DFT results

compound, symmetry, case, functional, remark, result
PdNiTe4, P2/m, -, HSE06+D3(BJ), -, volume 21.9 A^3/atom
MoSe2, P-6m2, -, r2SCAN+rVV10, -, lowest ω_opt(Γ) (< 0 if imaginary) 167.5 cm^-1
BeGaAlSe4, I-4, -, r2SCAN+D3(BJ), -, hole eff. mass (directional harmonic avg.) 0.436 m_e
Ba2TlInBr5Cl, P1, -, optB88-vdW, doubtful, electron band mass 1.24 m_e
Hf2TiSe3S3, P1, at 1.5 GPa, PET-OMAD-S+D3(BJ) (machine-learned potential), -, volume 19.7 A^3/atom
MgCdCa2O4, R3m, -, SevenNet-l3i5 (machine-learned potential), -, bulk modulus B 82 GPa
OsAlO4, P21/c, -, HSE06, doubtful, calculated bandgap 0.78 eV
In4BN2Sb3, R3m, -, r2SCAN, -, formation enthalpy 0.10 eV per atom